{"compound": "cubic CTe2", "space_group": "Pa-3", "system": "at p = 6 GPa", "method": "PBEsol+D3(BJ)", "calculated E_g [eV]": 0.0}
{"compound": "Sc2In2YN5", "space_group": "R-3m", "method": "PET-OMAD-S (machine-learned potential)", "volume [Å³ per atom]": 12}
{"compound": "monoclinic CaBiF5", "space_group": "C2/c", "method": "SOGGA", "volume [Å³ per atom]": 13}
{"compound": "AlInGa2As3Sb", "space_group": "Amm2", "method": "LDA", "lowest zone-center optical phonon frequency (negative if imaginary) [1/cm]": 25.22}
{"compound": "orthorhombic TaVIr2O8", "space_group": "Immm", "system": "+0.5% biaxial strain parallel to (001)", "method": "HISS", "DOS near E_F (about ±0.4 eV) [states/eV per atom]": 0.099, "maximum spin magnetic moment on a single atom [Bohr magnetons]": 1.016, "strain energy per atom [meV per atom]": 1.305, "half-trace of the in-plane stress tensor (compression negative) [GPa]": 3.868}
{"compound": "InGaSSe", "space_group": "P63mc", "system": "+2.25% shear strain between [1-100] and [0001]", "method": "HSE06+D3", "lowest zone-center optical phonon frequency (negative if imaginary) [1/cm]": 10.64}
{"compound": "trigonal Pt9MgAl2", "space_group": "P-3m1", "method": "r²SCAN", "remark": "without LO-TO splitting", "top zone-centre optical mode [1/cm]": 284}
{"compound": "rhombohedral Na2InSbI6", "space_group": "R3", "method": "evGW0@PBEsol", "calculated E_g [eV]": 2.2}